Calculated properties

Crystal & Symmetry & Case & Functional & Remark & Result & experimental value \\
\hline
GaAl$_{4}$As$_{5}$ & I$\bar{4}$, No. 82 & on the lattice of GaAl4P5 & PBE & - & harmonic average of the effective mass of holes over crystal directions 0.246 mₑ & - \\
Ga$_{3}$AlO$_{6}$ & Cm, No. 8 & +1.5% uniaxial strain along [001], other dimensions held & PBE & - & harmonic average of the effective mass of holes over crystal directions 3.382 mₑ; total energy per atom referenced to zero strain 2.112 meV per atom; tension-positive uniaxial stress 4.633 GPa & - \\
Sn2SeTe & - & sheet & GLLB-SC & doubtful: the k-points may have missed a band edge, or a crossing of bands & harmonic average of the effective mass of holes over crystal directions 0.102 mₑ & - \\
AlGaAsP & Pmm2, No. 25 & +1.2% biaxial strain in the (010) plane & PBE & - & harmonic average of the effective mass of holes over crystal directions 0.203 mₑ; total energy per atom referenced to zero strain 2.900 meV per atom; mean in-plane stress σ$_{∥}$ (positive = tensile) 1.831 GPa & - \\
hexagonal InGaO$_{3}$ & P6$_{3}$/mmc, No. 194 & +3% uniaxial strain along [0001] & PBE & - & harmonic average of the effective mass of holes over crystal directions 1.746 mₑ; total energy per atom referenced to zero strain 6.043 meV per atom; tension-positive uniaxial stress 5.463 GPa & - \\
PtZrTiS6 & - & sheet & PBE+SOC & - & harmonic average of the effective mass of holes over crystal directions 0.485 mₑ & - \\
BaLi$_{2}$Se$_{2}$ & I4/mmm, No. 139 & - & LDA & - & harmonic average of the effective mass of holes over crystal directions 0.510 mₑ; G$_{VRH}$ 27.75 GPa; VRH Young's modulus 68.98 GPa; second-order elastic constant C$_{11}$ 96.42 GPa; second-order elastic constant C$_{12}$ 13.83 GPa & - \\
SnGeSi$_{2}$O$_{8}$ & C2, No. 5 & +2.4% biaxial strain in the (001) plane & PBEsol & - & harmonic average of the effective mass of holes over crystal directions 3.485 mₑ; total energy per atom referenced to zero strain 1.180 meV per atom; mean in-plane stress σ$_{∥}$ (positive = tensile) 0.792 GPa & - \\
CaH12O6Br2 & P321 & +1% uniaxial strain along [0001] & PBE & - & harmonic average of the effective mass of holes over crystal directions 1.381 mₑ & - \\
YSc$_{2}$N$_{3}$ & C2/c, No. 15 & - & mBJ & - & harmonic average of the effective mass of holes over crystal directions 0.403 mₑ & - \\
Ti$_{2}$N$_{2}$O & Cmc2$_{1}$, No. 36 & -1% biaxial strain in the (100) plane & PBEsol & doubtful & harmonic average of the effective mass of holes over crystal directions 1.953 mₑ & - \\
CdZnNb2S7 & C2 & +1.5% biaxial strain in the (001) plane, other dimensions held & PBEsol & - & harmonic average of the effective mass of holes over crystal directions 0.548 mₑ; total energy per atom referenced to zero strain 1.983 meV per atom; mean in-plane stress σ$_{∥}$ (positive = tensile) 1.177 GPa & - \\
ramsdellite TiO$_{2}$ & - & - & PBE & - & harmonic average of the effective mass of holes over crystal directions 1.979 mₑ & TiO2 (anatase, I41/amd): hole mass = 0.8 m_e \\
ScGaSb$_{2}$ & P3m1, No. 156 & - & SCAN & doubtful & harmonic average of the effective mass of holes over crystal directions 0.200 mₑ & - \\
CdO$_6$WZn$_2$ & No. 44 & - & LDA+U & doubtful & harmonic average of the effective mass of holes over crystal directions 1.247 mₑ & - \\
Pb$_{7}$Bi$_{4}$Se$_{13}$ & C2/m, No. 12 & -1% uniaxial strain along [100] & r2SCAN+rVV10 & - & harmonic average of the effective mass of holes over crystal directions 0.592 mₑ & - \\